{"compound": "V3TeSe", "space_group": "Cmcm", "method": "LDA", "remark": "doubtful: it includes the strain energy of another functional's geometry", "mixing energy relative to V3Te2 and V3Se2 in the I4/mmm structure [meV per atom]": 0.406}